Relaxed structures from a DFT study of interstitial N near the interface of amorphous Al2O3 on amorphous InGaZnO4

They can include metastable forms and reference structures, such as a clean host or a free molecule. Learned potentials proposed many of the starting structures, and made any amorphous part.

A periodic cell (Al52Ga20In20NO158Zn20, charge +1, net moment 2 μB), relaxed in r2SCAN:
271
Lattice="11 0 0 0 11 0 0 0 25.6374" pbc="T T T"
O 7.567 9.482 0.235
Ga 8.301 3.759 0.316
O 0.278 9.921 0.255
In 2.574 3.952 0.505
Zn 6.949 0.257 0.693
Zn 3.549 0.544 0.693
O 5.703 7.189 0.675
Ga 5.692 5.302 1.084
O 8.966 5.337 1.102
In 3.576 7.514 1.095
In 9.408 9.094 1.053
O 5.847 3.235 1.183
In 10.947 6.147 1.174
O 1.39 7.723 1.156
O 3.838 5.385 1.341
O 9.091 2.67 1.61
Zn 10.994 2.905 1.646
O 3.338 9.827 1.628
O 3.093 2.204 1.664
O 0.417 0.981 1.75
Zn 1.461 9.647 1.854
O 0.933 4.485 2.196
O 5.828 0.297 2.374
O 9.638 7.557 2.547
O 8.786 10.62 2.452
Ga 5.787 2.131 2.583
O 6.391 5.562 2.878
Zn 8.442 5.832 2.952
Ga 10.36 0.316 3.08
O 4.283 7.704 3.109
Ga 2.839 2.027 3.456
Zn 8.849 2.9 3.501
O 0.393 9.746 3.511
In 4.254 9.888 3.522
O 1.034 6.723 3.749
O 7.153 2.123 3.836
O 4.59 2.701 3.909
Zn 4.975 4.711 3.969
Ga 1.334 4.88 3.988
Ga 10.722 8.002 3.984
In 7.356 10.927 4.108
O 2.909 0.383 4.231
O 9.367 4.569 4.254
Zn 2.856 7.133 4.282
In 6.021 7.331 4.302
O 1.631 3.02 4.372
O 10.104 1.489 4.477
O 6.011 9.394 4.483
O 3.204 5.204 4.598
O 7.923 6.911 5
Zn 1.577 10.195 5.062
O 2.937 8.841 5.152
O 8.754 10.063 5.443
Ga 5.737 2.449 5.492
O 6.17 4.263 5.55
Zn 0.144 2.958 5.665
O 10.656 8.163 5.792
O 6.571 0.9 5.928
O 0.862 4.912 5.933
In 8.287 5.005 5.95
O 5.056 6.836 6.149
In 9.752 0.558 6.431
In 2.809 4.084 6.416
O 4.171 2.386 6.621
In 8.657 8.252 6.579
Zn 0.289 6.551 6.726
O 0.785 10.754 6.754
O 9.757 2.637 7.04
In 3.848 8.287 6.954
Zn 2.765 0.932 7.076
O 1.536 2.527 7.179
O 4.141 10.394 7.319
Zn 5.695 5.398 7.35
O 9.409 6.316 7.351
O 1.715 7.69 7.625
In 6.337 10.835 7.65
O 7.469 4.452 7.804
O 7.033 8.838 7.773
Ga 0.747 9.286 7.906
O 8.433 0.434 8.092
O 4.018 4.553 8.117
In 8.107 2.573 8.502
O 6.097 1.877 8.642
Ga 4.419 2.682 8.56
O 10.083 9.02 8.71
In 0.258 3.04 8.775
Zn 8.643 5.556 8.996
O 3.328 1.148 9.113
O 4.191 8.311 9.064
Ga 3.859 10.201 9.229
O 5.948 6.107 9.273
O 1.926 9.754 9.343
O 10.953 1.175 9.637
Zn 2.138 7.628 9.596
In 6.318 8.154 9.61
O 9.469 3.833 9.661
O 5.69 10.385 9.831
In 9.391 10.885 9.882
O 1.69 3.869 10.027
Zn 1.654 0.516 10.115
Ga 4.526 5.267 10.096
O 8.283 7.089 10.234
O 4.542 3.396 10.366
O 0.416 6.859 10.393
Ga 9.963 7.931 10.38
Zn 6.149 1.279 10.537
O 8.103 1.476 10.55
O 3.109 6.391 10.697
Ga 2.923 2.992 11.196
O 9.957 9.53 11.347
In 1.162 5.258 11.579
Zn 7.238 5.938 11.604
O 2.264 1.369 11.708
In 9.189 2.803 11.69
O 3.413 9.362 11.735
Ga 4.218 7.464 11.843
O 5.314 5.837 11.872
O 5.892 8.447 11.925
O 5.248 1.219 12.205
Zn 5.062 10.325 12.22
O 0.017 3.395 12.339
O 8.169 4.494 12.373
O 2.798 4.207 12.554
O 10.198 0.831 12.822
N 9.173 7.531 12.921
Ga 0.953 1.478 12.96
Ga 10.595 9.89 13.1
O 7.95 7.311 13.222
Ga 2.451 9.102 13.3
Zn 4.345 4.886 13.406
O 0.734 8.339 13.362
O 0.453 5.581 13.541
O 3.448 7.387 13.48
Ga 5.943 2.013 13.671
O 7.814 2.144 13.715
Ga 6.473 8.409 13.757
O 1.376 10.723 13.811
O 5.892 3.826 13.951
Al 7.758 4.044 14.042
O 6.22 10.177 14.047
Al 0.066 3.97 14.136
O 1.007 2.491 14.411
Al 0.602 6.989 14.516
O 9.487 9.945 14.566
In 9.273 1.087 14.876
O 9.423 3.742 14.857
O 7.464 5.511 15.089
O 3.121 9.266 15.081
O 4.131 5.67 15.34
Al 3.645 7.491 15.323
O 5.72 7.58 15.256
O 5.317 1.447 15.358
O 1.961 6.743 15.587
O 10.2 7.191 15.556
Al 1.893 10.423 15.612
Al 6.154 10.91 15.666
O 3.069 3.392 15.86
Al 5.821 5.661 15.858
O 0.651 4.269 16.049
Al 9.825 8.925 15.964
Al 1.424 2.51 16.135
Al 2.442 5.051 16.064
Al 8.648 6.452 16.073
O 7.789 0.291 16.237
O 2.232 0.961 16.298
O 8.194 8.219 16.33
Al 4.587 2.736 16.43
O 0.447 9.629 16.356
O 10.53 1.86 16.51
Al 9.81 3.556 16.698
O 5.739 4.072 16.794
O 5.519 9.723 16.793
Al 6.537 8.214 16.95
O 8.072 2.779 17.248
O 8.933 5.121 17.22
O 3.91 7.649 17.273
O 6.647 6.382 17.381
Al 7.279 4.293 17.641
O 2.714 10.136 17.711
Al 7.878 1.125 17.803
O 2.484 5.223 17.834
O 4.284 1.888 17.931
Al 4.177 9.288 17.856
O 1.543 2.572 18.062
Al 0.96 9.566 18.087
Al 2.621 1.01 18.158
Al 2.722 6.866 18.363
O 10.323 3.503 18.515
O 1.359 7.928 18.56
O 10.194 9.088 18.613
O 6.466 0.509 18.663
Al 10.876 1.776 18.66
Al 1.156 4.298 18.67
O 6.759 8.495 18.721
O 0.866 0.201 18.83
O 9.31 0.801 18.775
O 0.117 5.734 18.933
Al 9.455 5.034 19.243
Al 7.202 6.775 19.165
O 7.465 4.72 19.346
O 8.938 6.819 19.343
Al 10.688 7.432 19.303
Al 5.099 1.49 19.491
O 4.549 9.319 19.639
Al 9.47 10.293 19.687
Al 6.374 9.952 19.814
O 3.321 0.866 19.906
O 3.459 6.724 19.96
O 1.896 4.227 20.355
O 5.945 6.375 20.357
O 0.451 1.914 20.454
O 5.976 2.784 20.465
O 7.981 10.174 20.537
Al 0.974 0.196 20.732
Al 6.148 4.609 20.801
Al 4.843 7.749 20.762
O 5.553 0.333 20.897
O 2.053 9.744 20.86
O 9.765 4.695 20.969
O 0.096 7.472 21.032
Al 3.748 10.447 20.97
Al 2.951 5.466 21.083
O 10.437 10.384 21.11
Al 1.305 2.989 21.494
O 6.202 8.761 21.472
O 4.382 4.568 21.654
Al 6.59 1.643 21.834
Al 0.054 5.775 21.837
Al 1.653 8.169 21.794
O 3.613 8.247 22.02
O 1.827 6.279 22.172
Al 7.585 9.606 22.162
O 8.256 2.333 22.266
O 7.181 4.85 22.314
Al 8.859 4.182 22.409
O 1.003 0.475 22.548
O 2.7 2.451 22.514
O 0.455 3.98 22.651
O 3.863 10.921 22.781
Al 4.145 3.366 22.934
Al 10.607 10.247 22.893
O 6.979 0.095 23.027
O 9.06 9.077 23.013
O 5.608 2.389 23.144
O 9.788 5.932 23.118
Al 2.472 0.853 23.325
O 0.767 8.863 23.295
O 5.022 6.439 23.619
Al 6.577 5.76 23.719
Al 4.142 7.91 23.651
Al 9.28 7.46 23.78
Al 5.344 10.828 23.766
Al 8.703 1.72 23.887
O 10.001 0.535 24.207
O 9.316 3.538 24.215
O 7.578 7.165 24.207
Al 0.102 3.947 24.342
O 5.358 9.121 24.267
O 4.062 3.48 24.702
O 2.83 8.052 24.788
O 2.149 0.538 24.986
Al 5.715 2.645 25.034
Al 1.046 8.401 25.031
O 6.697 4.61 25.107
O 7.502 1.955 25.196
O 0.997 5.161 25.229
O 10.269 7.668 25.247
Al 6.556 8.22 25.216
O 5.197 0.811 25.254
O 0.594 2.589 25.356
Al 0.445 0.755 25.516

A periodic cell (Al52Ga20In20NO158Zn20, net moment 1 μB), relaxed in r2SCAN:
271
Lattice="11 0 0 0 11 0 0 0 25.6374" pbc="T T T"
O 7.587 9.49 0.242
Ga 8.272 3.74 0.344
O 0.277 9.93 0.263
In 2.564 3.946 0.514
Zn 6.907 0.252 0.641
O 5.702 7.187 0.649
Zn 3.572 0.522 0.679
Ga 5.694 5.305 1.098
O 8.977 5.31 1.096
In 3.574 7.508 1.08
O 1.39 7.721 1.123
In 9.42 9.091 1.096
O 5.889 3.221 1.193
In 10.956 6.139 1.163
O 3.839 5.386 1.319
O 3.109 2.194 1.619
O 9.059 2.635 1.624
O 3.376 9.772 1.558
Zn 10.958 2.886 1.667
O 0.415 0.973 1.773
Zn 1.503 9.643 1.836
O 0.936 4.451 2.168
O 5.779 0.267 2.271
O 9.693 7.505 2.533
Ga 5.833 2.072 2.575
O 8.857 10.538 2.569
O 6.418 5.539 2.872
Zn 8.477 5.778 2.967
O 4.362 7.686 3.083
Ga 10.433 0.274 3.153
Ga 2.889 1.987 3.412
In 4.374 9.861 3.433
Zn 8.863 2.8 3.543
O 0.468 9.691 3.499
O 1.15 6.687 3.667
O 7.179 1.979 3.84
O 4.633 2.637 3.892
Ga 10.818 7.928 3.947
Zn 5.045 4.649 4.003
Ga 1.392 4.84 3.95
O 2.97 0.306 4.083
O 9.354 4.492 4.247
O 1.676 2.962 4.33
Zn 2.953 7.093 4.292
In 6.092 7.307 4.301
In 7.513 10.886 4.272
O 6.121 9.378 4.436
O 10.119 1.417 4.551
O 3.253 5.15 4.558
O 7.987 6.872 4.995
Zn 1.708 10.136 4.996
O 3.076 8.804 5.145
Ga 5.735 2.338 5.522
O 6.213 4.14 5.525
Zn 0.124 2.883 5.612
O 10.738 8.045 5.735
O 8.862 10.063 5.66
O 0.862 4.834 5.846
In 8.275 4.952 5.947
O 6.669 0.866 6.045
O 5.135 6.751 6.128
In 2.812 3.959 6.332
O 4.143 2.232 6.568
In 8.767 8.185 6.649
In 9.9 0.475 6.745
Zn 0.331 6.453 6.709
O 0.973 10.689 6.703
O 9.717 2.6 7.042
In 3.984 8.232 6.957
Zn 2.766 0.833 7.11
O 1.5 2.473 7.137
Zn 5.638 5.337 7.428
O 9.446 6.194 7.35
O 4.238 10.312 7.378
O 1.861 7.551 7.546
In 6.417 10.723 7.746
O 7.412 4.413 7.789
O 7.072 8.697 7.848
Ga 0.922 9.161 7.779
O 3.982 4.425 8.003
O 8.44 0.376 8.324
O 10.195 8.854 8.332
In 8.035 2.526 8.461
Ga 4.365 2.646 8.552
O 6.038 1.839 8.663
In 0.236 3.056 8.714
Zn 8.511 5.523 8.991
O 3.321 1.087 9.102
O 4.247 8.21 9.081
O 10.953 1.048 9.25
O 1.975 9.658 9.294
Ga 3.901 10.097 9.289
O 5.946 5.991 9.357
Zn 2.291 7.475 9.528
O 9.433 3.833 9.593
In 6.354 8.029 9.727
O 5.725 10.302 9.89
Zn 1.605 0.444 9.979
O 1.599 3.88 10.021
Ga 10.081 7.926 9.95
O 8.433 7.055 10.208
In 9.398 0.164 10.269
O 0.485 6.825 10.267
O 4.449 3.335 10.411
Ga 4.701 5.197 10.441
Zn 6.032 1.253 10.54
O 7.974 1.681 10.623
O 3.139 6.303 10.779
O 10.026 9.397 11.034
Ga 2.778 2.976 11.184
O 2.057 1.357 11.588
In 9.068 3.115 11.582
In 1.166 5.317 11.586
O 3.479 9.296 11.745
Ga 4.214 7.374 12.018
O 5.967 8.268 12.022
O 5.218 5.755 12.149
Zn 8.312 6.553 12.144
O 5.197 1.016 12.215
O 10.88 3.53 12.311
Zn 5.191 10.114 12.301
O 10.174 0.543 12.451
O 8.084 4.714 12.457
O 2.631 4.099 12.636
Ga 0.861 1.206 12.943
Ga 10.036 9.51 12.937
O 8.58 8.261 12.987
O 0.603 8.463 13.336
Ga 2.385 9.196 13.267
Zn 4.246 4.706 13.481
O 0.268 5.691 13.532
O 3.183 7.412 13.509
O 7.809 2.097 13.608
Ga 5.915 1.794 13.651
Ga 6.867 8.295 13.8
O 5.771 3.576 13.915
O 1.669 10.836 13.879
Al 7.575 3.919 13.967
Al 10.911 4.007 14.078
O 6.327 10.061 14.117
O 0.522 2.281 14.384
Al 0.603 7.105 14.489
N 7.748 6.539 14.606
O 9.596 10.165 14.643
In 9.331 1.212 14.84
O 9.245 3.779 14.857
O 6.976 5.423 14.871
O 3.138 9.28 15.134
O 3.993 5.688 15.31
Al 3.564 7.542 15.312
O 5.28 1.375 15.382
O 5.632 7.62 15.379
O 1.88 6.788 15.633
O 10.318 7.466 15.642
Al 1.978 10.498 15.633
Al 6.196 10.881 15.683
O 2.972 3.399 15.752
O 0.586 4.278 15.888
Al 2.344 5.075 16.017
Al 5.58 5.816 16
Al 1.292 2.526 16.074
Al 8.838 6.729 16.148
Al 9.882 9.17 16.059
O 7.801 0.411 16.233
O 2.199 1.056 16.328
Al 4.523 2.756 16.354
O 0.507 9.802 16.411
O 8.238 8.415 16.47
O 10.456 1.952 16.619
Al 9.686 3.626 16.695
O 5.63 4.156 16.788
O 5.527 9.775 16.86
Al 6.525 8.268 16.963
O 8.863 5.237 17.078
O 7.987 2.902 17.274
O 3.869 7.663 17.306
O 6.635 6.407 17.398
Al 7.201 4.442 17.606
O 2.734 10.236 17.743
Al 7.841 1.227 17.797
O 2.411 5.249 17.796
O 4.249 1.995 17.918
Al 4.153 9.315 17.854
O 1.484 2.668 18.053
Al 0.994 9.663 18.116
Al 2.595 1.122 18.159
Al 2.662 6.89 18.355
O 10.254 3.617 18.503
Al 10.824 1.863 18.628
O 1.348 8.008 18.58
O 10.191 9.179 18.6
O 6.441 0.581 18.657
Al 1.116 4.355 18.695
O 0.845 0.294 18.843
O 9.26 0.893 18.795
O 6.703 8.514 18.75
O 0.091 5.814 18.924
Al 7.182 6.823 19.194
O 7.467 4.812 19.33
Al 9.43 5.107 19.277
O 8.926 6.894 19.318
Al 10.68 7.517 19.303
Al 5.082 1.57 19.466
O 4.515 9.376 19.646
Al 9.445 10.375 19.676
Al 6.34 10.011 19.802
O 3.303 0.967 19.903
O 3.427 6.749 19.946
O 0.402 1.997 20.449
O 5.979 2.848 20.448
O 1.862 4.287 20.368
O 5.916 6.416 20.373
O 7.955 10.202 20.514
Al 0.935 0.275 20.728
Al 4.811 7.802 20.749
Al 6.127 4.657 20.817
O 5.53 0.398 20.881
O 2.028 9.818 20.852
Al 3.72 10.532 20.941
O 9.752 4.758 20.981
O 0.081 7.529 21.034
Al 2.931 5.514 21.095
O 10.405 10.448 21.108
Al 1.279 3.036 21.503
O 6.168 8.811 21.474
O 4.357 4.601 21.65
Al 6.582 1.692 21.82
Al 1.641 8.229 21.793
Al 0.039 5.829 21.855
O 3.58 8.27 22.012
Al 7.569 9.638 22.143
O 1.802 6.325 22.18
O 8.253 2.369 22.256
O 7.175 4.887 22.315
Al 8.857 4.224 22.426
O 0.978 0.542 22.539
O 2.678 2.496 22.521
O 0.422 4.016 22.66
O 3.839 10.958 22.757
Al 4.131 3.403 22.938
Al 10.588 10.29 22.89
O 6.963 0.128 22.999
O 9.041 9.105 22.997
O 5.604 2.442 23.123
O 9.765 5.974 23.121
Al 2.453 0.889 23.325
O 0.756 8.918 23.291
O 5.008 6.457 23.59
Al 4.133 7.93 23.638
Al 6.562 5.782 23.731
Al 5.328 10.843 23.726
Al 9.258 7.499 23.787
Al 8.702 1.748 23.877
O 9.987 0.55 24.205
O 9.303 3.558 24.217
O 7.562 7.19 24.204
O 5.353 9.143 24.258
Al 0.089 3.944 24.356
O 4.057 3.499 24.702
O 2.816 8.06 24.762
O 2.141 0.546 24.981
Al 5.709 2.669 25.026
Al 1.038 8.419 25.022
O 6.678 4.616 25.103
O 5.183 0.836 25.198
O 7.493 1.962 25.175
O 0.999 5.16 25.216
O 10.259 7.691 25.24
Al 6.552 8.247 25.22
O 0.568 2.584 25.366
Al 0.442 0.756 25.537

A periodic cell (Al52Ga20In20NO158Zn20, charge -1), relaxed in r2SCAN:
271
Lattice="11 0 0 0 11 0 0 0 25.6374" pbc="T T T"
O 7.592 9.481 0.207
O 0.303 9.916 0.206
Ga 8.309 3.756 0.308
In 2.574 3.95 0.477
O 5.72 7.179 0.65
Zn 6.985 0.26 0.691
Zn 3.574 0.552 0.674
In 9.433 9.099 1.039
Ga 5.698 5.295 1.08
O 8.97 5.34 1.075
In 3.585 7.509 1.076
O 1.399 7.723 1.118
O 5.855 3.233 1.172
In 10.959 6.144 1.173
O 3.842 5.384 1.297
O 3.082 2.214 1.62
O 9.087 2.678 1.613
Zn 10.993 2.882 1.629
O 3.377 9.801 1.556
O 0.408 0.962 1.719
Zn 1.496 9.664 1.808
O 0.932 4.462 2.169
O 5.847 0.313 2.333
O 8.805 10.622 2.42
O 9.648 7.542 2.513
Ga 5.837 2.138 2.587
O 6.391 5.548 2.871
Zn 8.438 5.821 2.937
Ga 10.375 0.302 3.087
O 4.295 7.682 3.084
Ga 2.853 2.034 3.417
O 0.417 9.725 3.449
Zn 8.894 2.875 3.532
In 4.31 9.869 3.455
O 1.069 6.708 3.661
O 7.189 2.109 3.841
O 4.599 2.695 3.879
Ga 10.752 7.977 3.937
Zn 4.986 4.701 3.992
Ga 1.332 4.864 3.966
O 2.935 0.344 4.065
In 7.388 10.939 4.124
O 9.339 4.584 4.238
Zn 2.878 7.12 4.287
In 6.03 7.318 4.32
O 1.631 2.994 4.35
O 6.071 9.367 4.372
O 10.12 1.461 4.484
O 3.198 5.184 4.571
O 7.928 6.931 5.027
Zn 1.649 10.182 4.965
O 2.991 8.825 5.147
O 8.789 10.087 5.418
Ga 5.662 2.421 5.519
O 6.142 4.225 5.563
Zn 0.137 2.903 5.67
O 10.693 8.139 5.722
O 6.389 0.808 5.858
O 0.83 4.916 5.869
In 8.296 5.039 5.96
O 5.015 6.823 6.129
In 2.765 4.088 6.406
In 9.806 0.463 6.559
O 4.085 2.359 6.603
In 8.714 8.319 6.635
O 0.97 10.826 6.647
Zn 0.288 6.553 6.711
O 9.74 2.588 7.027
In 3.84 8.274 7.002
Zn 2.684 0.929 7.116
O 1.488 2.579 7.197
Zn 5.66 5.38 7.35
O 9.43 6.342 7.36
O 4.095 10.384 7.357
O 1.692 7.691 7.633
In 6.26 10.844 7.668
O 7.468 4.488 7.792
O 7.003 8.844 7.802
Ga 0.787 9.339 7.794
O 8.284 0.509 8.054
O 3.959 4.538 8.084
O 10.007 9.465 8.136
In 8.065 2.591 8.5
O 6.027 1.922 8.616
Ga 4.337 2.686 8.564
In 0.219 3.043 8.803
Zn 8.665 5.562 9.005
O 3.241 1.152 9.136
O 4.155 8.335 9.107
O 5.814 6.119 9.209
O 1.85 9.745 9.335
Ga 3.806 10.21 9.274
O 10.866 1.132 9.549
O 9.429 3.817 9.643
In 6.283 8.124 9.635
Zn 1.967 7.678 9.654
In 9.31 10.793 9.781
O 5.63 10.437 9.858
O 1.682 3.875 10.006
Zn 1.532 0.481 10.148
Ga 4.459 5.277 10.112
O 8.171 6.982 10.26
O 4.482 3.399 10.357
Zn 6.117 1.322 10.531
O 8.07 1.442 10.539
O 0.296 6.842 10.47
O 3.027 6.433 10.692
Ga 9.734 7.537 11.129
Ga 2.858 2.957 11.183
O 9.827 9.465 11.268
In 1.203 5.295 11.6
O 2.131 1.373 11.709
In 9.195 2.722 11.699
O 3.36 9.403 11.74
Zn 7.189 5.936 11.768
Ga 4.151 7.504 11.841
O 5.238 5.853 11.855
O 5.82 8.465 11.893
O 5.235 1.239 12.224
O 10.918 3.656 12.224
Zn 5.065 10.334 12.194
O 8.087 4.384 12.363
O 2.811 4.183 12.525
O 10.157 1.027 12.883
N 9.363 7.426 13.018
Ga 0.978 1.298 13.122
O 7.882 7.315 13.091
Ga 10.092 9.222 13.163
Ga 2.446 9.18 13.35
Zn 4.321 4.885 13.397
O 3.406 7.417 13.491
O 0.765 8.354 13.463
Ga 5.927 2.039 13.689
O 0.708 5.563 13.711
Ga 6.549 8.391 13.72
O 7.783 2.158 13.853
O 5.867 3.851 13.987
Al 0.023 3.99 13.96
O 6.276 10.164 14.024
O 1.623 10.798 13.952
Al 7.768 4.03 14.064
O 1.003 2.596 14.39
Al 0.661 7.008 14.634
O 9.555 9.955 14.733
In 9.315 1.067 14.874
O 9.487 3.84 14.862
O 7.491 5.505 15.102
O 3.224 9.269 15.135
O 5.737 7.577 15.244
O 4.143 5.681 15.327
Al 3.698 7.51 15.322
O 5.305 1.428 15.367
Al 6.195 10.906 15.633
O 2.022 6.8 15.72
Al 2.022 10.447 15.68
Al 5.836 5.657 15.832
O 10.317 7.22 15.751
O 3.078 3.413 15.864
Al 8.727 6.455 16.014
Al 1.424 2.54 16.141
Al 2.487 5.079 16.098
O 7.808 0.303 16.245
Al 9.894 8.944 16.196
O 2.275 1.015 16.341
O 8.214 8.183 16.333
Al 4.597 2.74 16.42
O 0.705 4.271 16.375
O 0.564 9.653 16.385
O 10.557 1.877 16.504
Al 9.857 3.586 16.703
O 5.749 4.07 16.778
O 5.578 9.735 16.785
Al 6.548 8.187 16.922
O 8.087 2.806 17.237
O 8.947 5.145 17.223
O 3.987 7.675 17.306
O 6.618 6.362 17.396
Al 7.29 4.329 17.611
O 2.785 10.18 17.732
Al 7.893 1.154 17.787
Al 4.245 9.315 17.848
O 4.316 1.927 17.949
O 2.599 5.24 17.874
O 1.559 2.551 18.122
Al 1.049 9.586 18.088
Al 2.662 1.058 18.175
Al 2.77 6.897 18.349
O 10.302 3.491 18.543
Al 1.144 4.329 18.506
O 10.171 9.082 18.462
O 1.395 7.955 18.59
O 6.493 0.526 18.668
Al 10.895 1.787 18.674
O 6.774 8.497 18.706
O 9.328 0.802 18.756
O 0.871 0.184 18.853
O 0.114 5.753 18.855
Al 7.211 6.776 19.144
Al 9.465 5.041 19.214
O 7.473 4.729 19.335
Al 10.701 7.427 19.252
O 8.947 6.835 19.352
Al 5.132 1.504 19.49
O 4.585 9.343 19.641
Al 9.497 10.28 19.629
Al 6.406 9.961 19.793
O 3.356 0.883 19.918
O 3.48 6.762 19.966
O 1.857 4.267 20.302
O 5.967 6.387 20.36
O 0.441 1.892 20.481
O 6.003 2.795 20.462
O 8.019 10.161 20.51
Al 0.986 0.183 20.729
Al 6.168 4.619 20.778
Al 4.868 7.761 20.756
O 2.086 9.747 20.846
O 5.591 0.343 20.899
O 9.781 4.711 20.946
Al 2.951 5.464 21.028
O 0.121 7.47 20.983
Al 3.777 10.454 20.964
O 10.464 10.326 21.067
Al 1.309 3.023 21.439
O 6.227 8.771 21.471
O 4.38 4.563 21.615
Al 6.612 1.655 21.822
Al 0.076 5.779 21.8
Al 1.681 8.162 21.759
O 3.64 8.271 22.012
O 1.849 6.284 22.145
Al 7.611 9.615 22.14
O 8.277 2.337 22.245
O 7.198 4.851 22.299
Al 8.88 4.192 22.385
O 1.014 0.429 22.545
O 2.695 2.454 22.477
O 0.467 3.988 22.629
O 3.884 10.937 22.771
Al 4.149 3.364 22.901
Al 10.621 10.218 22.866
O 7.01 0.101 23.018
O 9.075 9.072 22.996
O 5.622 2.4 23.125
O 9.811 5.938 23.091
Al 2.48 0.86 23.301
O 0.775 8.829 23.264
O 5.038 6.437 23.587
Al 4.163 7.91 23.635
Al 6.589 5.755 23.704
Al 9.294 7.455 23.765
Al 5.368 10.83 23.751
Al 8.716 1.721 23.866
O 10.007 0.529 24.178
O 9.324 3.545 24.191
O 7.593 7.159 24.19
Al 0.107 3.951 24.318
O 5.376 9.122 24.255
O 4.064 3.477 24.67
O 2.843 8.038 24.759
O 2.167 0.559 24.966
Al 5.724 2.652 25.017
Al 1.059 8.383 25.002
O 6.699 4.601 25.087
O 5.218 0.819 25.229
O 7.52 1.96 25.179
O 1 5.163 25.208
O 10.277 7.664 25.229
Al 6.576 8.219 25.202
O 0.586 2.587 25.328
Al 0.455 0.751 25.487
